Computed values

ordered ZnSe0.5Te0.5 [Cm], neutral missing tellurium atom (v_{Te}) (site 1 of 3), 36-atom host supercell, chemical potentials taken from the elemental phases by SevenNet-l3i5 (machine-learned potential) -> ΔEf 2.85 eV